Computed values

reaction C6H6* → cyclo[CCHCHCHCHCH]* + H* on Si-terminated C49-TiSi2(021) (axes a < c < b) | rev-vdW-DF2 | C–H distance in the transition state, breaking bond 1.54 Å | ν_imag of the transition state (magnitude, slab frozen) 1031 cm⁻¹ | net adsorbate charge at the transition state from Bader analysis -0.64 e | ZPVE correction to the forward barrier height -0.18 eV